Calculated properties

formula & symmetry & functional & volume [Å³/atom] \\
\hline
MgY2O4 & I4/mmm & DFT (r2SCAN) & 11.9 \\